Simulation summary

We ran DD-PBE0 on HSE06 geometries on a nearest-neighbor F_O–Hf_Ge pair in hexagonal GeO2 (charge 0, spin 1/2, about C1 symmetry, nucleus: Ge with 3 O at 1.75 to 1.77 Å, with the most spin) (remark: this charge is never the stable one; the sign means little, as η is near 1) and found that its ⁷³Ge quadrupolar coupling constant is 16.2 MHz.
When a nearest-neighbor Ge_Zr–Ge_Zr pair in m-ZrO2 (charge -1, spin 1/2, about C1 symmetry, nucleus: Ge with 5 O at 1.85 to 1.97 Å, part of the defect, 4.15 Å from the atom with the most spin) is calculated with PBEsol on HSE06 geometries (remark: this charge is never the stable one), the ⁷³Ge quadrupolar coupling constant is -24.4 MHz and the Voronoi spin population of the atom is 0.002 electrons.